{"compound": "amorphous HfO2 bearing 6.7 OH groups per square nanometer", "system": "surface Hf atom (bonded to 6 O, and to S of the adsorbate; 3.3 Å below the adsorbate-free surface's top heavy atom) beside intact adsorbed BuSH, areal coverage of 0.84 per square nanometer", "method": "r2SCAN on r2SCAN+rVV10 geometries", "remark": "one small patch, and a learned potential made the glass", "Bader charge of Hf (ground state) [e]": 2.60, "Bader charge of Hf (with the core hole, counting its charge) [e]": 2.72}